Computed values

* In4TeSeS2 (No. 156), neutral tellurium vacancy defect, 32-atom cell, from the pure elements: PBE+D3(BJ) formation enthalpy 1.26 eV
* Y2ScInN4 (No. 166), neutral antisite scandium on the yttrium sublattice, 32-atom cell: LDA (VWN) calculated widest gap in the density of states around EF 0.760 eV, calculated ε(lowest unoccupied) − ε(highest occupied) 0.760 eV
* hafnon (hafnium silicate), antimony replacing silicon, 1 in 8: DFT (r2SCAN) total magnetic moment per cell 1 μ_B, highest spin moment of any atom 0.136 μ_B
* 3C-silicon carbide: Tersoff (force field) enthalpy of mixing ΔH_mix with respect to pure Fd-3m carbon and Fd-3m silicon -338.4 meV/atom